Simulation summary

DFT-r2SCAN run on Fe1 Ni15 Sb4 (P4/mmm, #123) finished: saturation magnetization = 0.30 T, Fermi-level spin polarization = -7 %
DFT-r2SCAN run on Co3 Rh3 Ta2 (Pmmm, #47) finished: saturation magnetization = 0.37 T, Fermi-level spin polarization = -74 %
r2SCAN+U run on Mn9 O32 P8 (P-1, #2) finished: saturation magnetization = 0.055 T
DFT-r2SCAN run on C1 Mn4 Mo1 Si1 (Cmc2_1, #36) finished: saturation magnetization = 0.29 T, Fermi-level spin polarization = 69 %